First-principles data

1. chalcopyrite ZnSnAs2 (I-42d), Ge substituting for Zn, 1 in 8: HSE06 (remark: doubtful: it includes the strain energy of another functional's geometry) energy of substitution 2.33 eV
2. AlIn₅P₆ (Pmm2), Hg(In) defect (site 2 of 3), site fraction 1/10: HSE06 (remark: doubtful: it includes the strain energy of another functional's geometry) energy of substitution 1.91 eV
3. BiBr₄Te₂ (P1̄), I(Te) defect (site 2 of 2), site fraction 1/8: MS-PBEl (remark: doubtful: it includes the strain energy of another functional's geometry) energy of substitution -0.17 eV
4. CuAu-type CuInS₂, Fe(In) defect, site fraction 1/8: r2SCAN+rVV10 energy of substitution 0.63 eV
5. Pt₃Zr₅ (P6₃/mcm), Nb(Zr) defect (8-fold site), site fraction 1/20: HSE06 energy of substitution 0.08 eV
6. TiAl3-type InPd₃, Pt(Pd) defect (site 1 of 2), site fraction 1/24: PET-OMat-S (machine-learned potential) energy of substitution 0.16 eV
7. ISi₂Te₂ (P1̄), P(Si) defect (next to 1 Si and 3 Te), site fraction 1/12: LDA (remark: doubtful: it includes the strain energy of another functional's geometry) energy of substitution 1.12 eV
8. ordered ZnSe₀.₅Te₀.₅ (Pmm2), P(Se) defect (site 2 of 2), site fraction 1/6: PET-OMat-S+D3(BJ) (machine-learned potential) energy of substitution 1.31 eV